First-principles data

1. C17H14ClFN2O [P-1]: r²SCAN+rVV10 effective electron mass at 19° to the ab-plane normal 22 m_0, electron m* at 13° relative to [110] 49 m_0
2. K4V2O7 (tetrapotassium divanadate) [C2/m]: r2SCAN meta-GGA effective electron mass in the b direction 4.0 m_0, effective mass of conduction electrons along a direction inclined 8° to the reciprocal lattice vector a* 4.8 m_0, electron m* at 8° relative to the c axis 8.6 m_0
3. Mg3CrN3 [Cmcm]: r2SCAN meta-GGA conduction-band effective mass along a 0.68 m_0, c-axis electron effective mass 2.3 m_0, effective electron mass in the b direction 9.6 m_0
4. PdC10N2H10I2 [C2/m]: r²SCAN+rVV10 electron effective mass along [101] 0.32 m_0, effective electron mass in the b direction 37 m_0, electron m* at 18° relative to [10−1] 43 m_0
5. MgZnGe2O6 [C2/c]: r2SCAN meta-GGA effective electron mass at 4° to the ab-plane normal 0.31 m_0, electron m* at 4° relative to the a axis 0.35 m_0, effective electron mass in the b direction 0.37 m_0
6. PtP2S6 [R3]: r²SCAN+rVV10 electron mass m* in the basal (ab) plane 1.1 m_0, c-axis electron effective mass 5.4 m_0
7. C8H6O4S2W [P-1]: r²SCAN+rVV10 effective mass of conduction electrons along a direction inclined 6° to the reciprocal lattice vector a* 3.6 m_0, electron m* at 6° relative to [011] 6.3 m_0, effective electron mass along a direction 23° from [010] 20 m_0
8. CsRbNbCl6 [P-31c]: r²SCAN+rVV10 electron mass m* in the basal (ab) plane 17 m_0, c-axis electron effective mass 10 m_0
9. Mn2V3W(PO4)6 [P1]: r²SCAN+U electron m* at 7° relative to [10−1] 38 m_0
10. TlPd2S3 [R-3m]: r2SCAN meta-GGA electron mass m* in the basal (ab) plane 0.40 m_0, c-axis electron effective mass 0.80 m_0
11. CuMnPdO4 [Imma]: r²SCAN+U conduction-band effective mass along a 0.47 m_0, c-axis electron effective mass 0.78 m_0, effective electron mass in the b direction 1.3 m_0
12. Li2ScPuSe4 [P2/m]: r2SCAN meta-GGA effective electron mass in the b direction 7.6 m_0, electron m* at 3° relative to the c axis 16 m_0
13. CaPtO3 [Pnma]: r2SCAN meta-GGA c-axis electron effective mass 1.7 m_0, conduction-band effective mass along a 1.9 m_0, effective electron mass in the b direction 15 m_0
14. CaSnCl4 [C2/m]: r²SCAN+rVV10 effective electron mass in the b direction 0.48 m_0, electron m* at 14° relative to the c axis 1.2 m_0, effective mass of conduction electrons along a direction inclined 14° to the reciprocal lattice vector a* 5.3 m_0
15. AsO2 (arsenic dioxide) [C2/c]: r2SCAN meta-GGA electron m* at 23° relative to [10−1] 0.78 m_0, effective electron mass in the b direction 0.91 m_0, electron m* at 20° relative to [101] 2.0 m_0
16. KLiCeS3 [P21/m]: r²SCAN+rVV10 effective electron mass in the b direction 27 m_0